Computed values

In-Ga-O in the amorphous phase (In:Ga at. ratio 2:1), O atom (bonded to 2 In and 1 Ga; to 3 In and 1 Ga without the defect; 3.56 Å from the defect) at interstitial H (charge -1; as a hydroxyl; nearest metals Ga at 2.4 Å, In at 2.5 Å, In at 2.6 Å, In at 2.6 Å and In at 2.9 Å)
functional: DFT-r2SCAN
remark: not checked against measurements; a learned potential made the glass; it may ionize in a larger cell; metals trap two of the electrons, and in HSE06 such forms are almost never as stable as charge +1; without the cell's charged background, about 0.2 eV higher per unit of positive charge; with the core hole its sign may differ
initial-state O 1s core-level shift (CLS) from the mean O binding energy in the defect-free film: -0.07 eV
initial-state O 1s core-level binding energy shift relative to the same atom in the defect-free structure: -0.05 eV

amorphous indium gallium zinc oxide with an atomic ratio of In:Ga:Zn = 1:4:1, O atom (bonded to 3 Ga; 3.59 Å from the defect) at interstitial H (charge +1; as a hydroxyl; nearest metals Ga at 2.4 Å, Zn at 2.5 Å, Ga at 3.1 Å, Ga at 3.2 Å and Ga at 3.3 Å)
functional: DFT-r2SCAN
remark: not checked against measurements; a learned potential made the glass; includes a lasting rearrangement of the glass; without the cell's charged background, about 0.2 eV higher per unit of positive charge; with the core hole its sign may differ
initial-state O 1s core-level shift (CLS) from the mean O binding energy in the defect-free film: 0.81 eV
initial-state O 1s core-level binding energy shift relative to the same atom in the defect-free structure: 0.47 eV

am-InGaZnO₄, O atom (bonded to 2 In and 2 Zn; 2.68 Å from the defect) at an O vacancy with one H 4.2 Å away (charge -1; as H on metal; the missing O was bonded to 2 In, 1 Ga and 1 Zn; the metals nearest to the vacant site are In at 1.6 Å, In at 2.0 Å, Zn at 2.2 Å, Ga at 3.3 Å and Ga at 3.4 Å)
functional: DFT-r2SCAN
remark: not checked against measurements; a learned potential made the glass; metals trap two of the electrons, and in HSE06 such forms are almost never as stable as charge +1; without the cell's charged background, about 0.2 eV higher per unit of positive charge; with the core hole its sign may differ
initial-state O 1s core-level shift (CLS) from the mean O binding energy in the defect-free film: -0.22 eV
initial-state O 1s core-level binding energy shift relative to the same atom in the defect-free structure: 0.03 eV

am-Ga₂O₃, O atom (bonded to 3 Ga; 3.81 Å from the defect) at an O vacancy (charge +2; the missing O was bonded to 3 Ga; nearest metals Ga at 1.6 Å, Ga at 2.0 Å, Ga at 2.1 Å, Ga at 3.6 Å and Ga at 3.6 Å)
functional: DFT-r2SCAN
remark: not checked against measurements; a learned potential made the glass; includes a lasting rearrangement of the glass; without the cell's charged background, about 0.2 eV higher per unit of positive charge; with the core hole its sign may differ
initial-state O 1s core-level shift (CLS) from the mean O binding energy in the defect-free film: 0.41 eV
initial-state O 1s core-level binding energy shift relative to the same atom in the defect-free structure: 0.65 eV

In-Ga-O in the amorphous phase (In:Ga at. ratio 1:5), O atom (bonded to 1 In and 2 Ga; 2.38 Å from the defect) at an O vacancy holding one H (charge -1; as H on metal; the missing O was bonded to 3 Ga; nearest metals Ga at 1.6 Å, Ga at 1.8 Å, Ga at 2.5 Å, Ga at 3.4 Å and Ga at 3.6 Å)
functional: DFT-r2SCAN
remark: not checked against measurements; a learned potential made the glass; metals trap two of the electrons, and in HSE06 such forms are almost never as stable as charge +1; without the cell's charged background, about 0.2 eV higher per unit of positive charge; with the core hole its sign may differ
initial-state O 1s core-level shift (CLS) from the mean O binding energy in the defect-free film: -0.04 eV
initial-state O 1s core-level binding energy shift relative to the same atom in the defect-free structure: 0.01 eV

amorphous Ga-Zn oxide (Ga:Zn = 1:1), O atom (bonded to 1 Ga and 3 Zn; 3.12 Å from the defect) at an O vacancy holding one H (charge +1; as H on metal; the missing O was bonded to 1 Ga and 2 Zn; nearest metals Zn at 1.7 Å, Zn at 2.0 Å, Ga at 2.9 Å, Ga at 3.0 Å and Ga at 3.4 Å)
functional: DFT-r2SCAN
remark: not checked against measurements; a learned potential made the glass; without the cell's charged background, about 0.2 eV higher per unit of positive charge; with the core hole its sign may differ
initial-state O 1s core-level shift (CLS) from the mean O binding energy in the defect-free film: -0.22 eV
initial-state O 1s core-level binding energy shift relative to the same atom in the defect-free structure: -0.04 eV

amorphous indium gallium zinc oxide with an atomic ratio of In:Ga:Zn = 2:3:1, O atom (bonded to 1 In, 1 Ga and 2 Zn; 3.20 Å from the defect) at an O vacancy with one H 3.9 Å away (charge -1; as H on metal; the missing O was bonded to 1 In, 2 Ga and 1 Zn; the metals nearest to the vacant site are Zn at 1.5 Å, Ga at 1.8 Å, Ga at 2.1 Å, Zn at 2.6 Å and In at 3.6 Å)
functional: DFT-r2SCAN
remark: not checked against measurements; a learned potential made the glass; metals trap two of the electrons, and in HSE06 such forms are almost never as stable as charge +1; without the cell's charged background, about 0.2 eV higher per unit of positive charge; with the core hole its sign may differ
initial-state O 1s core-level shift (CLS) from the mean O binding energy in the defect-free film: 0.01 eV
initial-state O 1s core-level binding energy shift relative to the same atom in the defect-free structure: -0.03 eV

Ga-Zn-O in the amorphous phase (Ga:Zn at. ratio 5:1), O atom (bonded to 3 Ga; 2.90 Å from the defect) at interstitial H (charge -1; as H on metal; nearest metals Ga at 1.5 Å, Zn at 2.0 Å, Ga at 3.0 Å, Ga at 3.3 Å and Ga at 3.3 Å)
functional: DFT-r2SCAN
remark: not checked against measurements; a learned potential made the glass; usually not the lowest form at this charge; includes a lasting rearrangement of the glass; without the cell's charged background, about 0.2 eV higher per unit of positive charge; with the core hole its sign may differ
initial-state O 1s core-level shift (CLS) from the mean O binding energy in the defect-free film: 0.45 eV
initial-state O 1s core-level binding energy shift relative to the same atom in the defect-free structure: -0.01 eV

In-Zn-O in the amorphous phase (In:Zn at. ratio 5:1), O atom (bonded to 3 In and 1 Zn; 3.07 Å from the defect) at an O vacancy holding two H (charge 0; as two H on metals; the missing O was bonded to 3 In; nearest metals In at 1.8 Å, In at 2.3 Å, In at 2.4 Å, In at 3.1 Å and In at 3.3 Å)
functional: DFT-r2SCAN
remark: not checked against measurements; a learned potential made the glass; with the core hole its sign may differ
initial-state O 1s core-level shift (CLS) from the mean O binding energy in the defect-free film: 0.45 eV
initial-state O 1s core-level binding energy shift relative to the same atom in the defect-free structure: 0.13 eV

In-Zn-O in the amorphous phase (In:Zn at. ratio 1:5), O atom (bonded to 1 In and 3 Zn; 3.64 Å from the defect) at an O vacancy (charge 0; the missing O was bonded to 1 In and 3 Zn; nearest metals Zn at 1.5 Å, Zn at 2.0 Å, Zn at 2.4 Å, In at 2.5 Å and Zn at 3.1 Å)
functional: DFT-r2SCAN
remark: not checked against measurements; a learned potential made the glass; with the core hole its sign may differ
initial-state O 1s core-level shift (CLS) from the mean O binding energy in the defect-free film: -0.01 eV
initial-state O 1s core-level binding energy shift relative to the same atom in the defect-free structure: 0.11 eV

Ga-Zn-O in the amorphous phase (Ga:Zn at. ratio 1:2), O atom (bonded to 1 Ga and 2 Zn; 3.46 Å from the defect) at interstitial H (charge +1; as a hydroxyl; nearest metals Ga at 2.5 Å, Zn at 2.6 Å, Zn at 2.7 Å, Ga at 2.8 Å and Zn at 3.0 Å)
functional: DFT-r2SCAN
remark: not checked against measurements; a learned potential made the glass; includes a lasting rearrangement of the glass; without the cell's charged background, about 0.2 eV higher per unit of positive charge; with the core hole its sign may differ
initial-state O 1s core-level shift (CLS) from the mean O binding energy in the defect-free film: -0.22 eV
initial-state O 1s core-level binding energy shift relative to the same atom in the defect-free structure: 0.00 eV

amorphous indium gallium zinc oxide with an atomic ratio of In:Ga:Zn = 3:2:1, O atom (bonded to 2 Ga and 2 Zn; 2.31 Å from the defect) at an O vacancy (charge +2; the missing O was bonded to 2 In, 1 Ga and 1 Zn; nearest metals In at 2.3 Å, In at 2.3 Å, Ga at 2.3 Å, Zn at 2.4 Å and Ga at 3.6 Å)
functional: DFT-r2SCAN
remark: not checked against measurements; a learned potential made the glass; includes a lasting rearrangement of the glass; without the cell's charged background, about 0.2 eV higher per unit of positive charge; with the core hole its sign may differ
initial-state O 1s core-level shift (CLS) from the mean O binding energy in the defect-free film: 1.27 eV
initial-state O 1s core-level binding energy shift relative to the same atom in the defect-free structure: 0.87 eV

Ga-Zn-O in the amorphous phase (Ga:Zn at. ratio 1:5), O atom (bonded to 1 Ga and 3 Zn; 2.99 Å from the defect) at interstitial H (charge -1; as a hydroxyl; nearest metals Zn at 2.4 Å, Zn at 2.6 Å, Zn at 2.7 Å, Zn at 2.7 Å and Zn at 2.7 Å)
functional: DFT-r2SCAN
remark: not checked against measurements; a learned potential made the glass; metals trap two of the electrons, and in HSE06 such forms are almost never as stable as charge +1; includes a lasting rearrangement of the glass; without the cell's charged background, about 0.2 eV higher per unit of positive charge; with the core hole its sign may differ
initial-state O 1s core-level shift (CLS) from the mean O binding energy in the defect-free film: -0.14 eV
initial-state O 1s core-level binding energy shift relative to the same atom in the defect-free structure: -0.37 eV

amorphous Ga-Zn oxide (Ga:Zn = 2:1), O atom (neighbours Ga at 1.86 Å (which has 5 O), Ga at 1.87 Å (4 O), Ga at 1.94 Å (4 O)), defect-free, quenched sample 3
functional: DFT-r2SCAN
remark: not checked against measurements; a learned potential made the glass
initial-state O 1s core-level shift (CLS) from the mean O binding energy in the defect-free film: 0.41 eV

amorphous indium gallium zinc oxide with an atomic ratio of In:Ga:Zn = 2:1:3, O atom (bonded to 2 In and 1 Zn; 3.46 Å from the defect) at an O vacancy holding two H (charge +2; as one H on metal and a hydroxyl; the missing O was bonded to 1 Ga and 3 Zn; nearest metals Zn at 1.9 Å, Zn at 2.0 Å, Zn at 2.3 Å, Ga at 3.1 Å and Zn at 3.4 Å)
functional: DFT-r2SCAN
remark: not checked against measurements; a learned potential made the glass; without the cell's charged background, about 0.2 eV higher per unit of positive charge; with the core hole its sign may differ
initial-state O 1s core-level shift (CLS) from the mean O binding energy in the defect-free film: -0.09 eV
initial-state O 1s core-level binding energy shift relative to the same atom in the defect-free structure: 0.40 eV

In-Ga-O in the amorphous phase (In:Ga at. ratio 1:2), O atom (bonded to 2 In and 1 Ga; 2.63 Å from the defect) at an O vacancy (charge 0; the missing O was bonded to 1 In and 2 Ga; nearest metals Ga at 1.6 Å, In at 1.7 Å, Ga at 1.9 Å, Ga at 3.0 Å and Ga at 3.4 Å)
functional: DFT-r2SCAN
remark: not checked against measurements; a learned potential made the glass; with the core hole its sign may differ
initial-state O 1s core-level shift (CLS) from the mean O binding energy in the defect-free film: -0.33 eV
initial-state O 1s core-level binding energy shift relative to the same atom in the defect-free structure: 0.09 eV

amorphous indium gallium zinc oxide with an atomic ratio of In:Ga:Zn = 10:1:1, O atom (bonded to 3 In; 2.54 Å from the defect) at interstitial H (charge -1; as a hydroxyl; nearest metals In at 2.7 Å, In at 2.8 Å, In at 2.8 Å, In at 3.0 Å and In at 3.0 Å)
functional: DFT-r2SCAN
remark: not checked against measurements; a learned potential made the glass; metals trap two of the electrons, and in HSE06 such forms are almost never as stable as charge +1; includes a lasting rearrangement of the glass; without the cell's charged background, about 0.2 eV higher per unit of positive charge; with the core hole its sign may differ
initial-state O 1s core-level shift (CLS) from the mean O binding energy in the defect-free film: -0.63 eV
initial-state O 1s core-level binding energy shift relative to the same atom in the defect-free structure: -0.05 eV

amorphous indium gallium zinc oxide with an atomic ratio of In:Ga:Zn = 3:1:1, O atom (bonded to 2 In and 2 Zn; 3.38 Å from the defect) at an O vacancy with one H 3.9 Å away (charge -1; as H on metal; the missing O was bonded to 2 In and 1 Zn; the metals nearest to the vacant site are Ga at 1.1 Å, Zn at 1.8 Å, Zn at 2.0 Å, In at 3.3 Å and Zn at 3.4 Å)
functional: DFT-r2SCAN
remark: not checked against measurements; a learned potential made the glass; it may ionize in a larger cell; metals trap two of the electrons, and in HSE06 such forms are almost never as stable as charge +1; without the cell's charged background, about 0.2 eV higher per unit of positive charge; with the core hole its sign may differ
initial-state O 1s core-level shift (CLS) from the mean O binding energy in the defect-free film: -0.03 eV
initial-state O 1s core-level binding energy shift relative to the same atom in the defect-free structure: 0.23 eV

amorphous indium gallium zinc oxide with an atomic ratio of In:Ga:Zn = 1:3:6, O atom (bonded to 4 Zn; 3.30 Å from the defect) at an O vacancy (charge 0; the missing O was bonded to 2 Ga and 1 Zn; nearest metals Ga at 1.0 Å, Ga at 2.0 Å, Zn at 2.4 Å, Zn at 3.1 Å and Zn at 3.6 Å)
functional: DFT-r2SCAN
remark: not checked against measurements; a learned potential made the glass; with the core hole its sign may differ
initial-state O 1s core-level shift (CLS) from the mean O binding energy in the defect-free film: -0.40 eV
initial-state O 1s core-level binding energy shift relative to the same atom in the defect-free structure: 0.04 eV

amorphous indium gallium zinc oxide with an atomic ratio of In:Ga:Zn = 5:1:6, O atom (bonded to 3 In and 1 Ga; 3.36 Å from the defect) at an O vacancy holding one H (charge +1; as H on metal; the missing O was bonded to 3 In; nearest metals In at 2.1 Å, In at 2.3 Å, In at 2.5 Å, Zn at 3.4 Å and In at 3.5 Å)
functional: DFT-r2SCAN
remark: not checked against measurements; a learned potential made the glass; without the cell's charged background, about 0.2 eV higher per unit of positive charge; with the core hole its sign may differ
initial-state O 1s core-level shift (CLS) from the mean O binding energy in the defect-free film: 0.41 eV
initial-state O 1s core-level binding energy shift relative to the same atom in the defect-free structure: 0.01 eV

In-Zn-O in the amorphous phase (In:Zn at. ratio 1:2), O atom (bonded to 2 In and 2 Zn; 2.43 Å from the defect) at interstitial H (charge -1; as H on metal; nearest metals Zn at 1.6 Å, In at 1.8 Å, Zn at 2.4 Å, Zn at 2.9 Å and Zn at 3.1 Å)
functional: DFT-r2SCAN
remark: not checked against measurements; a learned potential made the glass; usually not the lowest form at this charge; without the cell's charged background, about 0.2 eV higher per unit of positive charge; with the core hole its sign may differ
initial-state O 1s core-level shift (CLS) from the mean O binding energy in the defect-free film: -0.04 eV
initial-state O 1s core-level binding energy shift relative to the same atom in the defect-free structure: -0.34 eV

amorphous indium gallium zinc oxide with an atomic ratio of In:Ga:Zn = 4:1:1, O atom (bonded to 4 In; 3.85 Å from the defect) at interstitial H (charge -1; as H on metal; nearest metals Ga at 1.6 Å, In at 2.8 Å, In at 3.1 Å, In at 3.3 Å and Ga at 3.3 Å)
functional: DFT-r2SCAN
remark: not checked against measurements; a learned potential made the glass; usually not the lowest form at this charge; without the cell's charged background, about 0.2 eV higher per unit of positive charge; with the core hole its sign may differ
initial-state O 1s core-level shift (CLS) from the mean O binding energy in the defect-free film: -0.25 eV
initial-state O 1s core-level binding energy shift relative to the same atom in the defect-free structure: 0.01 eV